{"compound": "RhPt₅", "space_group": "P4/mmm", "method": "HSE06", "calculated band-gap energy [eV]": 0.00}
{"compound": "Sc2NiAl4Ge2", "space_group": "I4/mmm", "system": "(101) surface, 7.8 Å film", "method": "LDA", "WF [eV]": 4.09}
{"compound": "K2PbSSe", "space_group": "P21/m", "method": "PBEsol", "lowest optical-branch frequency at the BZ center (negative for an imaginary mode) [cm-1]": 38.08}
{"compound": "Zr₅Zn", "space_group": "P4/mmm", "system": "(1 1 0) slab, 8.9 Å thick film", "method": "r2SCAN", "surface energy γ [J m⁻²]": 1.60}
{"compound": "stannite Cu2HgGeS4", "space_group": "I-42m", "system": "Si substituting for Cu, 25% Si", "method": "r2SCAN", "length of lattice vector c [Å]": 11.89, "average bond length at the dopant site (4 nearest neighbors) [Å]": 2.150, "ΔV/V (per-atom volumes) [%]": 5.318}
{"compound": "rock-salt TiC", "space_group": "Fm3̄m", "system": "arsenic on the titanium site (As_Ti), 1 out of 16", "method": "r²SCAN-L", "ΔE_sub [eV]": 7.13}
{"compound": "LaTiSb₂", "space_group": "P4/nmm", "system": "neutral titanium antisite on the lanthanum site (Ti_La), 32 atoms per supercell", "method": "r2SCAN", "mean outward relaxation of the nearest neighbours around the defect [Å]": -0.122, "maximum host-atom displacement [Å]": 0.133}
{"compound": "TaMoRuRh₅", "space_group": "Amm2", "method": "MACE-MPA-0 (machine-learned potential)", "ΔH_f [eV per atom]": -0.37}
{"compound": "Hf₃Zr₄N₇", "space_group": "R3", "system": "phosphorus on the nitrogen site (P_N) (site 2 of 3), 1 out of 14", "method": "r²SCAN-L", "average DOS within approximately ±0.4 eV of the Fermi level [states/eV per atom]": 0.347}
{"compound": "Mn3Pt", "space_group": "Pm-3m", "method": "mBEEF", "total magnetic moment per atom [μ_B/atom]": 2.14}
{"compound": "cristobalite-type GeO₂", "space_group": "P4₁2₁2", "system": "iridium on the germanium site (Ir_Ge), 1 out of 8", "method": "r2SCAN", "total magnetization of the cell [μ_B]": 3, "maximum site-projected spin moment [μ_B]": 1.857}
{"compound": "NiSe", "space_group": "P3̄m1", "system": "two-dimensional crystal, layer count 1", "method": "r²SCAN+rVV10", "average nearest-neighbor distance [Å]": 2.303, "vertical distance between the top and bottom atoms [Å]": 3.228, "lattice constant a [Å]": 3.678}
{"compound": "RbYTlInI₆", "space_group": "R3", "method": "r2SCAN", "elastic stiffness constant C33 [GPa]": 12.05, "elastic stiffness constant C44 [GPa]": 4.89, "energy of mixing ΔE_mix (reference states: RbYIn₂I₆ and RbYTl₂I₆, both in space group R3) [meV per atom]": -0.328, "Voigt-Reuss-Hill Poisson ratio ν_VRH": 0.403, "polycrystalline longitudinal elastic wave velocity v_l [km/s]": 1.869, "transverse wave speed c_T in a polycrystalline solid [km/s]": 0.752}
{"compound": "TaV2SnS8", "space_group": "P2/m", "system": "Al substituting for V (site 2 of 2), 1 in 4", "method": "rVV10", "average DOS within approximately ±0.4 eV of the Fermi level [states/eV per atom]": 0.437, "spin polarization ratio near the Fermi energy [%]": 59.42, "total magnetization of the cell [μ_B]": 3.407, "maximum site-projected spin moment [μ_B]": 1.397}
{"compound": "Ba₃Au₃Ag₂", "space_group": "Cmcm", "method": "HSE06", "remark": "doubtful: it includes the strain energy of another functional's geometry", "ΔH_f [eV per atom]": -0.55}
{"compound": "LaBiIn₂O₆", "space_group": "Pmn2₁", "method": "LAK", "remark": "doubtful: it includes the strain energy of another functional's geometry", "energy of mixing ΔE_mix (reference states: BiInO₃ and LaInO₃, both in space group Pnma) [meV per atom]": 5.889}